DFT results

bare non-crystalline Al₂O₃, surface Al atom (bonded to 4 O; 2.4 Å below the adsorbate-free surface's top heavy atom) beside intact adsorbed ZnEt2, coverage 0.90 per nm² by r2SCAN ΔSCF on r2SCAN+rVV10 geometries (remark: its lab check passed, but had no case like this; one small patch, and a learned potential made the glass; its calibration, in a metal, may not carry over; at best metastable, as a reacted form is lower; a bond of the surface opens) => core-level Al 2p3/2 binding energy (from the vacuum level of the adsorbate-free surface, calibrated to one measured line) 80.17 eV